Simulation summary

Calculations on trigonal TiV$_3$Ge$_2$C$_2$ (P3m1, #156) with r2SCAN (remark: metallic, and in good metals electrons carry most of the heat) yield an electronic thermal conductivity κ$_e$ at room temperature estimated using the Wiedemann-Franz law of 20 W/(m·K), a Pugh's ratio B/G of 1.72, a P-wave velocity V$_P$ of 7.24 km/s, a transverse sound velocity of 4.14 km/s, a mean sound speed of 4.60 km/s, a T$_D$ of 597 K and a minimum lattice thermal conductivity of 1.6 W/(m·K).

With r2SCAN, we obtain for trigonal Pd$_4$PtCu$_7$ (P-3m1, #164) a plasma frequency of 6.40 eV, a r.m.s. Fermi speed of 6.93 ×10⁵ m/s, a ρ$_{0λ}$ product of 8.92 ×10⁻¹⁶ Ω m², a minimum plasma frequency of 5.00 eV, a max. plasma freq. of 7.00 eV and a ρ$_{0λ}$ along the best axis of 7.16 ×10⁻¹⁶ Ω m².

Calculations on the Mössbauer hyperfine parameters of 119Sn in cubic SnSiF$_6$ (Fm-3m, #225) with r2SCAN yield a Sn isomer shift δ (vs. CaSnO$_3$ or SnO$_2$) of 4.80 mm/s and a tin quadrupole splitting Δ of 0.00 mm/s.

With r2SCAN, we obtain for monoclinic CmTaO$_4$ (P2/c, #13) a theoretical minimum vertical gap between the valence and conduction bands of 3.81 eV.

Calculations on rhombohedral TlNiP$_3$O$_9$ (R3, #146) with r2SCAN+U yield a valence band edge splitting ΔE$_v$ between spin channels of 0.00 eV and an onset of opposite-spin states above the bottom of the conduction band of 0.75 eV.

With r2SCAN, we obtain for tetragonal BaPd$_2$InGe (P4/nmm, #129) a plasma frequency of 4.41 eV, a r.m.s. Fermi speed of 5.24 ×10⁵ m/s, a ρ$_{0λ}$ product of 14.2 ×10⁻¹⁶ Ω m², a minimum plasma frequency of 3.50 eV, a max. plasma freq. of 4.80 eV and a ρ$_{0λ}$ along the best axis of 11.6 ×10⁻¹⁶ Ω m².

With r2SCAN, we obtain for monoclinic Ba$_8$SrGa$_2$ (C2/m, #12) an EFG V$_{zz}$ (Sr) of 2.30 ×10²¹ V/m², a η$_Q$(Sr) of 0.93, a modulus of the strontium nuclear quadrupole coupling e²Qq/h of 17.0 MHz, a highest nuclear quadrupole resonance frequency of strontium of 2.62 MHz, an EFG V$_{zz}$ (Ga) of 4.60 ×10²¹ V/m² and a η$_Q$(Ga) of 0.91.

Calculations on orthorhombic Sn$_2$TeS (Pmc2$_1$, #26) with r2SCAN+rVV10 shifted to the HSE06 gap yield an a-axis refractive index at 589 nm of 5.54, a refractive index n$_b$ at 589 nm of 6.01 and a real part of the refractive index for E ∥ c at 589 nm of 4.39.

With r2SCAN, we obtain for tetragonal La$_2$Ni$_3$RuP$_4$ (P-4m2, #115) a bulk elastic modulus of 142 GPa.

With r2SCAN, we obtain for tetragonal NiRh$_4$CuIn$_2$ (P4/mmm, #123) a shear modulus G of 64.1 GPa, a tensile modulus of 173 GPa, a negative ratio of transverse to axial strain of 0.35, a ρ of 10.9 g/cm3, a bulk modulus of 189 GPa and a Ranganathan–Ostoja-Starzewski anisotropy index of 1.8.

With r2SCAN, we obtain for tetragonal SrLaAu$_2$ (P4/mmm, #123) a formation energy per atom of -0.8 eV/atom.

Calculations on AcB12H12 (P31c) with HSE06 yield a theoretical VBM–CBM gap of 0.0 eV.

With r2SCAN+rVV10 shifted to the HSE06 gap, we obtain for hexagonal CaTe (P6$_3$/mmc, #194) a n$_{⊥c}$ (λ = 589 nm) of 2.57 and a real part of the refractive index for E ∥ c at 589 nm of 2.59.

With r2SCAN, we obtain for cubic MnAl$_{10}$ (Fd-3m, #227) an avg. spin mag. moment per Mn (own + induced) of 1.96 μ_B.

With r2SCAN+rVV10, we obtain for triclinic Zn(IO$_3$)$_2$·2H$_2$O (P-1, #2) a volume per atom of 11 Å³/atom.

With r2SCAN, we obtain for tetragonal MnRh$_5$S (P4/mmm, #123) a product of resistivity and electron mean free path along the least favourable axis of 10.5 ×10⁻¹⁶ Ω m² and a transport spin polarization P$_t$ of -9 %.

With r2SCAN, we obtain for hexagonal Y$_3$Mg$_3$Ag$_2$Zn (P-62m, #189) a mean Bader charge on yttrium atoms of 1.54 e, a mean Bader charge on magnesium atoms of 1.20 e, a mean Bader charge on silver atoms of -2.62 e and a mean Bader charge on zinc atoms of -2.98 e.

Calculations on monoclinic ZnHSe (C2/m, #12) with r2SCAN + SOC yield a valence-band spin-splitting energy of 0.00 meV, a valence-band spin-splitting coefficient α of 0.00 eV Å, a spin-splitting energy ΔE (CB) of 0.00 meV and a linear spin-splitting coefficient of the conduction band of 0.00 eV Å.

With r2SCAN+rVV10, we obtain for trigonal MgHgTe$_2$ (P3m1, #156) a m*$_{DOS}$ (electrons) of 0.88 mₑ, an effective density of states in the conduction band at room temperature of 2.1e+19 per cm³, a ΔE to next CB of 2.27 eV, a valence-band hole effective mass of 1.3 mₑ, an effective hole mass for density of states calculations of 3.7 mₑ and a N$_V$ (300 K) of 1.8e+20 per cm³.

With r2SCAN, we obtain for La2Ni4Zn5 (Fmmm) a plasma frequency of 3.03 eV, a r.m.s. Fermi speed of 3.43 ×10⁵ m/s, a ρ$_{0λ}$ product of 19.7 ×10⁻¹⁶ Ω m², a minimum plasma frequency of 2.90 eV, a max. plasma freq. of 3.23 eV and a ρ$_{0λ}$ along the best axis of 19.0 ×10⁻¹⁶ Ω m².

Calculations on Hf7ZrO16 (I-4m2) with r2SCAN + SOC yield a valence-band spin-splitting energy of 0.00 meV and a spin-splitting energy ΔE (CB) of 0.00 meV.

Calculations on triclinic Ba$_2$VO$_2$F$_5$ (P-1, #2) with r2SCAN yield a shear modulus G of 17.9 GPa, a tensile modulus of 47.7 GPa, a negative ratio of transverse to axial strain of 0.33, a ρ of 4.70 g/cm3, a bulk modulus of 42.6 GPa and a Ranganathan–Ostoja-Starzewski anisotropy index of 3.4.

Calculations on monoclinic Rb$_2$TcI$_4$Cl$_2$ (C2/m, #12) with r2SCAN+rVV10 yield a theoretical minimum vertical gap between the valence and conduction bands of 1.29 eV and a theoretical band gap including spin-orbit coupling of 1.15 eV.

With r2SCAN, we obtain for tetragonal Ti$_2$Ni$_2$GaBi (I-42d, #122) a mean Bader atomic volume of titanium of 11.2 Å³, a mean Bader atomic volume of nickel of 16.8 Å³, a mean Bader atomic volume of gallium of 17.9 Å³ and a mean Bader atomic volume of bismuth of 26.2 Å³.